[rev-vdW-DF2] HfTi2Se, slab model of the (110) surface, about 10 Å thick, orientation given in the ordered crystal's axes, with molybdenum in place of the outermost titanium: work function φ = 3.89 eV
[LDA] AlB2P2As, slab model of the (100) surface, about 9 Å thick, orientation given in the ordered crystal's axes, with antimony in place of the outermost arsenic: work function φ = 4.95 eV
[PBEsol] Ni2Si(111) surface in Fm-3m, No. 225, 15.2 Å thin film: work function φ = 4.58 eV; vs experimental value: Ni2Si (Pnma): work function 4.79 eV (polycrystal)
[PBEsol] TaPd6Cu5, slab model of the (010) surface, thickness ≈ 12 Å, indexed as {110} in the underlying tetragonal cell: work function φ = 4.72 eV
[HISS] La4As2TeS(110) surface in Imma, No. 74, 6.1 Å thin film: work function φ = 2.75 eV
[HSE06] CoNi3(100) surface in Imm2, No. 44, 7.3 Å thin film (remark: doubtful: the run may have ended in a false, metastable or unconverged electronic or spin state): work function φ = 4.20 eV
[HSE06] NbRh2Al in P4/mmm, (110) surface, 6.1 Å film: work function φ = 4.53 eV
[PBEsol] Ni3B(110) surface in I-4, No. 82, 11.8 Å thin film: work function φ = 5.08 eV
[MS0] In3Ga2Sn2(100) surface in C2/m, No. 12, 15.3 Å thin film (remark: doubtful): work function φ = 4.00 eV
[HSE12s] La6Co2Pd in P-31m, (11-20) surface, 3.5 Å film: work function φ = 2.74 eV
[r2SCAN+SOC] ZrAuCu(100) surface in I4mm, No. 107, 5.1 Å thin film: work function φ = 4.10 eV
[r2SCAN] Au3Ge2(100) surface in P-1, No. 2, 9.8 Å thin film: work function φ = 4.67 eV
[r2SCAN] Zr8Cu in I4/mmm, (001) surface, 6.3 Å film: work function φ = 3.63 eV
[r2SCAN+SOC] MgAg3ZnGa(001) surface in P21/m, No. 11, 8.9 Å thin film (remark: doubtful): work function φ = 4.07 eV
[OFR2] NiZnAs(001) surface in P4/nmm, No. 129, 5.5 Å thin film: work function φ = 4.61 eV
[r2SCAN] ScAgZn2(110) surface in F-43m, No. 216, 11.3 Å thin film: work function φ = 4.05 eV